EV93 run on tetragonal FePrSi (space group P4/nmm) finished: net spin moment = 0.00 μB/atom
PBEsol run on rhombohedral NiCo3AgNb (space group R3m), -0.75% isotropic strain within the (0001) plane finished: net spin moment = 0.39 μB/atom